DFT results

missing oxygen atom in amorphous In-Sn oxide with an In-to-Sn atomic ratio of 9:1, mean over sites, EF = E_CBM, vs. ½O2 by HSE06 (relaxed in HSE06) (remark: a learned potential made the glass; not checked against measurements) → formation energy in charge state +2 1.69 eV
an O vacancy in amorphous InGaZnO4 (cooled at 3 K/ps), mean over 3 sites with 1 In + 1 Ga + 1 Zn around the O site, Fermi level at the conduction band minimum, against ½O2 by DFT-HSE06 (remark: a learned potential made the glass; not checked against measurements) → formation energy in charge state +2 4.08 eV
cyclo[CCHCHCHCH] adsorbed on Ni-terminated δ-Ni2Si(100) (axes b < a < c) precovered with 15.3 Si per nm², in-plane cell area 1.05 nm² by optB88-vdW//rev-vdW-DF2 (remark: the same calculation in rev-vdW-DF2 missed its lab check on clean surfaces) → formation energy ΔEf with respect to gaseous CH4 and H2 5.57 eV, ΔE_ads relative to the clean surface (positive = weaker adsorption) 0.06 eV
As_Ga defect near the HfO2-on-GaAs(110) interface, 4.9 Å into the GaAs from interface 2, the lower (110) face of GaAs against HfO2, at a site bonded to 4 As, Fermi level at the VBM of GaAs, against grey As and α-Ga by DFT-HSE06 (remark: one site in one model; a hybrid's energy for a metal is a doubtful reference; not checked against measurements) → defect formation energy in charge state +2 1.56 eV, defect formation energy in charge state +1 1.83 eV, defect formation energy in charge state 0 2.46 eV, defect formation energy in charge state -1 4.03 eV, defect formation energy in charge state -2 4.95 eV